First-principles data

At the MS-B86bl level, GaScIn2N4 (Cm) (-2% biaxial strain in the (100) plane) shows a calculated bandgap of 1.4 eV.
According to LDA+U, AuNCO (Cmcm) has a calculated bandgap of 1.2 eV.
According to DSH, tantalum(V) oxide (Ta$_2$O$_5$) (Cmmm) (shear strain of +4.5% between the [001] and [100] directions) has a calculated bandgap of 4.6 eV. When unstrained Ta2O5 (phase not stated) is measured, the band gap is 4.0 eV.
According to HISS, CdO (I4/m) has a calculated bandgap of 2.3 eV. In the lab, CdO (Fm-3m) shows an optical gap of 2.3 eV (undoped).
At the M06-2X level, silver aluminum oxide (AgAlO$_2$) (P6$_3$/mmc) shows a calculated bandgap of 6.5 eV. In the lab, AgAlO2 (β, cristobalite type) shows a band gap of 2.83 eV.
At the DFT (LDA) level, Ag2BeSiS4 (I-4) (fixed BeAg2GeS4 cell) shows a calculated bandgap of 1.8 eV.
At the HSE03 level, HgAlSI (P3m1) shows a calculated bandgap of 1.4 eV.
At the rev-vdW-DF2 level, SnSTe (C2/m) shows a calculated bandgap of 0.0 eV.
At the DFT-PBEsol level, CaSnTe$_2$ (P4/mmm) ((001) plane strained biaxially by -1.5%) (remark: doubtful: the gap is so narrow that the bands may be crossed or inverted) shows a calculated bandgap of 0.1 eV.
According to r2SCAN+D3(BJ)-ATM, Ba$_2$OsO$_6$ (P$\bar{3}$m1) has a calculated bandgap of 1.5 eV.
At the DFT-PBEsol level, BaZn5 (P6/mmm) shows a calculated bandgap of 0.0 eV.
According to DFT-PBEsol, europium polonide (EuPo) (Fm$\bar{3}$m) has a calculated bandgap of 0.0 eV.